First-principles data

formula; case; theory; smallest bonded Pt–Pt distance [Å]; max. Pt-Pt bond distance [Å]; r(Pt_surf–F_ads) [Å]
uncovered (111) face of platinum; "surface Pt atom (bonded to 9 Pt, and to F of the adsorbate; 0.1 Å above the adsorbate-free surface's top heavy atom) beside adsorbed atomic F, coverage = 0.94/nm2"; r²SCAN+rVV10; 2.80; 2.81; 1.95